First-principles data

* CH2CHCCH2O* + O* → CHCHCCH2O* + OH* on Ru(10-15): harmonic transition-state theory on optB88-vdW//rev-vdW-DF2 (remark: the same calculation in rev-vdW-DF2 missed its lab check on barriers) log10 of the forward reaction rate per site in s⁻¹ at unit coverages and 200 °C -1.6, log10 of the forward reaction rate per site in s⁻¹ at unit coverages and 300 °C 0.9, log10 of the forward reaction rate per site in s⁻¹ at unit coverages and 400 °C 2.7, log10 of the reverse rate coefficient in s⁻¹ per surface site at 300 °C, for unit coverages of the reacting species 0.9